DFT results

formula  symmetry  functional  B0 [GPa]
Ta2Pd18In3Ga  #139  MACE-MPA-0 (machine-learned potential)  161